Crystal  Space group  Method  Remark  Energy of mixing from GeSiN2O and HfSiN2O in the Cm structure [meV/atom]
HfGeSi2N4O2  P1  GGA-PBEsol  doubtful: it includes the strain energy of another functional's geometry  30.69